DFT results

DD-PBE0 on HSE06 geometries gives Ag on Zn's site next to Li on Zn's site in wurtzite ZnO (P63mc) (charge -1, spin 1/2, about Cs symmetry, nucleus: Zn with 4 O at 1.94 to 1.99 Å, 3.0 Å from the atom with the most spin, mean of 2 alike) (remark: the isotropic part lacks core polarization) a ⁶⁷Zn Fermi contact parameter a of -3.75 MHz and an axial hyperfine parameter b(⁶⁷Zn) (where A∥ = a + 2b) of -0.55 MHz.